Calculations on Ti(CH3NCH2)(N(CH3)2) adsorbed on Al-terminated Al3Ti(110) precovered with 8.6 C per nm² (1.4 nm² cell) with RPBE//rev-vdW-DF2 (remark: the same calculation in rev-vdW-DF2 missed its lab check on clean surfaces; the surface itself rearranges; the layer rearranges into a higher form than its reference, and a lower one may exist; the program warned about an electronic state; the layer has a lower arrangement that the search missed; may include a further rebuilding of the surface) yield a change in adsorption energy from the clean surface (positive if weaker) of -1.04 eV.

With optB88-vdW//rev-vdW-DF2, we obtain for SiHCl3/C6H6-covered tetragonal MoSi2(112) (Si-terminated, 1.8 C6H6/nm²) (1.65 nm² cell) (remark: the same calculation in rev-vdW-DF2 missed its lab check on clean surfaces; the clean surface's cell may differ in width) a change in adsorption energy from the clean surface (positive if weaker) of -0.25 eV.

Calculations on atomic I adsorbed on Ni/Si-terminated NiSi(111) precovered with 1.9 (EtCp) per nm² (1.54 nm² cell) with rev-vdW-DF2 (remark: this method missed its lab check on clean surfaces; the clean surface's cell may differ in width) yield a change in adsorption energy from the clean surface (positive if weaker) of -0.09 eV.

Calculations on CFO adsorbed on Ru(0001) precovered with 9.8 O per nm² (1.02 nm² cell) with r²SCAN+rVV10//rev-vdW-DF2 (remark: the same calculation in rev-vdW-DF2 missed its lab check on clean surfaces; an adsorbed state may be short-lived) yield a change in adsorption energy from the clean surface (positive if weaker) of 0.55 eV.

With RPBE//rev-vdW-DF2, we obtain for SiHI2/CH3-covered tetragonal WSi2(112) (Si-terminated, 4.8 CH3/nm²) (1.24 nm² cell) (remark: the same calculation in rev-vdW-DF2 missed its lab check on clean surfaces; the surface itself rearranges; the layer rearranges into a higher form than its reference, and a lower one may exist; an adsorbed state may be short-lived) a change in adsorption energy from the clean surface (positive if weaker) of 2.17 eV.

With r²SCAN+rVV10//rev-vdW-DF2, we obtain for the MoCl5 adsorbate on the Si termination of Mo3Si(110) with an existing N(CH3)2 adlayer (3.0 N(CH3)2 nm⁻²) (1.35 nm² cell) (remark: the same calculation in rev-vdW-DF2 missed its lab check on clean surfaces; the layer rearranges into a higher form than its reference, and a lower one may exist; it may split as it lands) a change in adsorption energy from the clean surface (positive if weaker) of 0.45 eV.

With RPBE//rev-vdW-DF2, we obtain for H2* on Al/Rh-terminated RhAl(110) precovered with 13.8 H*/nm² (1.01 nm² cell) (remark: the same calculation in rev-vdW-DF2 missed its lab check on clean surfaces; it may split as it lands; it binds differently on the clean surface) a change in adsorption energy from the clean surface (positive if weaker) of 0.31 eV.

With optB88-vdW//rev-vdW-DF2, we obtain for MoHCp(CO)3 adsorbed on Mo(110) precovered with 9.1 CO per nm² (1.75 nm² cell) (remark: the same calculation in rev-vdW-DF2 missed its lab check on clean surfaces; an adsorbed state may be short-lived; it may split as it lands) a change in adsorption energy from the clean surface (positive if weaker) of 1.25 eV.

Calculations on Ru(acac) adsorbed on Al-terminated RuAl(100) precovered with 7.4 Al per nm² (1.61 nm² cell, acac: acetylacetonate) with optB88-vdW//rev-vdW-DF2 (remark: the same calculation in rev-vdW-DF2 missed its lab check on clean surfaces; the surface itself rearranges; the clean surface's cell may differ in width) yield a change in adsorption energy from the clean surface (positive if weaker) of -0.97 eV.

Calculations on CH3CH2OH on the methylcyclopentadienyl-modified Ir(111) slab (initial MeCp surface density 1.9 per nm²) (1.61 nm² cell) with r²SCAN+rVV10//rev-vdW-DF2 (remark: the same calculation in rev-vdW-DF2 missed its lab check on clean surfaces; the clean surface's cell may differ in width; it binds differently on the clean surface) yield a change in adsorption energy from the clean surface (positive if weaker) of 0.20 eV.

Calculations on H2O(ads) on Rh(111) precovered with cyclopentadienyl (Cp) groups at 1.9 per nm² (1.57 nm² cell) with optB88-vdW//rev-vdW-DF2 (remark: the same calculation in rev-vdW-DF2 missed its lab check on clean surfaces; the clean surface's cell may differ in width; it binds differently on the clean surface) yield a change in adsorption energy from the clean surface (positive if weaker) of 0.06 eV.

Calculations on H2O/NiSi2(111) (Si-terminated, Si precoverage 15.6 nm⁻²) (1.15 nm² cell) with optB88-vdW//rev-vdW-DF2 (remark: the same calculation in rev-vdW-DF2 missed its lab check on clean surfaces; it binds differently on the clean surface) yield a change in adsorption energy from the clean surface (positive if weaker) of 0.04 eV.

Calculations on Pt(CH2CHCH2)2 adsorbed on Si-terminated PtSi(011) (axes b < a < c) precovered with 3.8 N(CH3)2 per nm² (1.58 nm² cell) with optB88-vdW//rev-vdW-DF2 (remark: the same calculation in rev-vdW-DF2 missed its lab check on clean surfaces; it binds differently on the clean surface) yield a change in adsorption energy from the clean surface (positive if weaker) of 1.92 eV.

With optB88-vdW//rev-vdW-DF2, we obtain for CH3 adsorbed on Al-terminated θ-CuAl2(001) precovered with 2.2 Me-amd per nm² (1.83 nm² cell, Me-amd: N,N'-dimethylacetamidinate) (remark: the same calculation in rev-vdW-DF2 missed its lab check on clean surfaces; the layer has a lower arrangement that the search missed; the clean surface's cell may differ in width) a change in adsorption energy from the clean surface (positive if weaker) of -0.12 eV.

With RPBE//rev-vdW-DF2, we obtain for Ti(CH3)Cl3 adsorbed on Al-terminated γ-TiAl(110) precovered with 8.8 Cl per nm² (1.37 nm² cell) (remark: the same calculation in rev-vdW-DF2 missed its lab check on clean surfaces; the surface itself rearranges; the layer rearranges into a lower form than its reference; an adsorbed state may be short-lived; the search may have missed a lower arrangement of the layer; may include a further rebuilding of the surface; the layer is metastable; it binds differently on the clean surface) a change in adsorption energy from the clean surface (positive if weaker) of 1.56 eV.

With optB88-vdW//rev-vdW-DF2, we obtain for AlH(CH3)2 adsorbed on the mixed aluminum/iridium-terminated (110) face of IrAl already carrying 3.9 aluminum adatoms per square nanometer (1.02 nm² cell) (remark: the same calculation in rev-vdW-DF2 missed its lab check on clean surfaces; it may split as it lands; a bond is so stretched that an adsorbate may be little more than its pieces; the clean surface was searched harder than the layer) a change in adsorption energy from the clean surface (positive if weaker) of 0.93 eV.

With optB88-vdW//rev-vdW-DF2, we obtain for SiH3CH3 on Si-terminated CoSi2(111) with 0.7 iPr-DAD nm⁻² preadsorbed (1.49 nm² cell, iPr-dad: 1,4-diisopropyl-1,4-diazabutadiene) (remark: the same calculation in rev-vdW-DF2 missed its lab check on clean surfaces; the clean surface's cell may differ in width) a change in adsorption energy from the clean surface (positive if weaker) of -0.12 eV.

Calculations on the NbBr5 adsorbate on the Si termination of NbSi2(10-12) with an existing CH3 adlayer (6.5 CH3 nm⁻²) (1.53 nm² cell) with r²SCAN+rVV10//rev-vdW-DF2 (remark: the same calculation in rev-vdW-DF2 missed its lab check on clean surfaces; the surface itself rearranges; includes a transfer of charge that depends on the cell, and is probably overstated; it may split as it lands; an adsorbed state may be short-lived; may include a further rebuilding of the surface; it binds differently on the clean surface) yield a change in adsorption energy from the clean surface (positive if weaker) of 1.76 eV.

Calculations on CH4* on Al3Ta(110) (Al-terminated) with 17.9 Ta per nm² pre-adsorbed (1.4 nm² cell) with r²SCAN+rVV10//rev-vdW-DF2 (remark: the same calculation in rev-vdW-DF2 missed its lab check on clean surfaces; it binds differently on the clean surface) yield a change in adsorption energy from the clean surface (positive if weaker) of -0.29 eV.

Calculations on SiH2Cl2(ads) on (Co,Si)-terminated CoSi(100) with PF3(ads) already present at 4.3 nm⁻² (1.17 nm² cell) with rev-vdW-DF2 (remark: this method missed its lab check on clean surfaces; an adsorbed state may be short-lived; it may split as it lands) yield a change in adsorption energy from the clean surface (positive if weaker) of 0.78 eV.

With rev-vdW-DF2, we obtain for AlI3 on dmap-precovered Al/Ni-terminated NiAl(110) (2.4 dmap/nm²) (1.64 nm² cell, dmap: 1-dimethylamino-2-propoxide) (remark: this method missed its lab check on clean surfaces; it may split as it lands; the layer has a lower arrangement that the search missed; the clean surface's cell may differ in width) a change in adsorption energy from the clean surface (positive if weaker) of 0.48 eV.

With RPBE//rev-vdW-DF2, we obtain for TiI4 adsorbed on the N(CH3)2-precovered, Si-terminated C54-TiSi2(111) surface (3.7 N(CH3)2/nm²) (1.36 nm² cell) (remark: the same calculation in rev-vdW-DF2 missed its lab check on clean surfaces; an adsorbed state may be short-lived; it binds differently on the clean surface) a change in adsorption energy from the clean surface (positive if weaker) of -0.09 eV.

Calculations on SiH3N(CH3)2 adsorbed on Ni-terminated δ-Ni2Si(100) (axes b < a < c) precovered with 22.9 Ni per nm² (1.05 nm² cell) with optB88-vdW//rev-vdW-DF2 (remark: the same calculation in rev-vdW-DF2 missed its lab check on clean surfaces; a pose with a barely broken bond is lower; an adsorbed state may be short-lived; it may split as it lands; the clean surface was searched harder than the layer) yield a change in adsorption energy from the clean surface (positive if weaker) of 0.19 eV.

Calculations on SiH4 adsorbed on Si-terminated TaSi2(10-12) precovered with 3.9 N(CH3)2 per nm² (1.53 nm² cell) with rev-vdW-DF2 (remark: this method missed its lab check on clean surfaces; the layer rearranges into a higher form than its reference, and a lower one may exist; an adsorbed state may be short-lived) yield a change in adsorption energy from the clean surface (positive if weaker) of 0.57 eV.